DFT results

DFT (r2SCAN) run on interface-adjacent As vacancy in the Al2O3/In0.5Ga0.5As(001) heterostructure with a cation-terminated In0.5Ga0.5As surface, 4.9 Å into the In0.5Ga0.5As from interface 1, the upper cation-terminated (001) face of In0.5Ga0.5As against Al2O3, at a site bonded to 2 Ga + 2 In (remark: one site in one model; one charge is only metastable; includes a wider rearrangement of the stack; not converged with the cell's size; the same calculation in HSE06 missed its lab check) finished: transition level above valence band of In0.5Ga0.5As (+3/+1) = -0.48 eV, transition level above valence band of In0.5Ga0.5As (+2/+1) = -0.72 eV, transition level above valence band of In0.5Ga0.5As (+1/0) = 0.55 eV, transition level above valence band of In0.5Ga0.5As (0/-1) = 0.46 eV